Computed values

[GGA-PBEsol] tetragonal CuCd₂InS₄ (I4̄2m) (remark: doubtful: the gap is so narrow that the bands may be inverted): conduction-band effective mass = 0.05 m_0